DFT results

Within PBEsol on HSE06 geometries, the nitrogen-vacancy pair (N_C–V_Si) in beta-silicon carbide (3C polytype, charge -1, spin 1, about C3v symmetry, nucleus: Si with 4 C at 1.88 to 1.89 Å, 4.66 Å from the atom with the most spin, mean of 6 alike) is found to have an atomic spin population (Voronoi partitioning) of 0.005 electrons.

Within PBEsol on HSE06 geometries, the magnesium-nitrogen pair (Mg_Hf–N_O) in monoclinic hafnium oxide (#14) (charge 0, spin 1/2, on the O site with 3 Hf at a mean 2.08 Å, about C1 symmetry, nucleus: Hf with 6 O at 2.09 to 2.19 Å and 1 N at 2.21 Å, 2.21 Å from the atom with the most spin) is found to have an atomic spin population (Voronoi partitioning) of -0.003 electrons.